First-principles data

## slab model of the orthorhombic Pca21 Hf₀.₅Zr₀.₅O₂ (001) surface (free-standing, 6 cation layers), polar c axis, alternating Hf and Zr planes, 2 NH₃ adsorbed on each surface per 26 Å² cell, surfaces labeled by the as-cut polarization
PBEsol on r2SCAN+rVV10 geometries results
remark: not checked against measurements; the film left that phase as it relaxed, and what it became depends on the search; rough, as the bare film leaves this phase
energy change from the bare film (per NH3 taken up, negative if favorable): -0.922 eV

## slab model of the orthorhombic Pca21 HfO₂ (001) surface (free-standing, 6 cation layers), bulk polarization along c, both surfaces with 2 HCl adsorbed apiece per 26 Å² cell, surface polarity assigned as cleaved
PBEsol on r2SCAN+rVV10 geometries results
remark: not checked against measurements; the film left that phase as it relaxed, and what it became depends on the search; rough, as the bare film leaves this phase
energy change from the bare film (per HCl taken up, negative if favorable): -1.341 eV

## slab model of the orthorhombic Pca21 ZrO₂ (111) surface (free-standing, 5 cation layers), polar axis: c, adsorbed H₂O: 2 per face, cell area: 46 Å²
PBEsol on r2SCAN+rVV10 geometries results
remark: the same calculation in r2SCAN+rVV10 missed its lab check; includes the effect of the field from its faces' net charge; it may have no barrier to the lower form; only metastable
energy change from the bare film (per H2O taken up, negative if favorable): -1.285 eV